First-principles data

According to r2SCAN+U, cesium cobalt oxide (Cs2CoO3) [Cmcm] has a volumetric mass density of 4.61 g/cm3 and an energy relative to competing phases of 19 meV per atom.
According to PBEsol, MgCo2 [P63/mmc] has an average phonon-limited current spin polarization of 84 %, a largest phonon-limited transport spin polarisation along any direction of 84 %, a magnitude of the mean spin polarization P of the phonon-limited conductivity of 84 % and a ρ_el-ph (T = 300 K, lowest-resistivity direction) of 9.72 micro-ohm cm.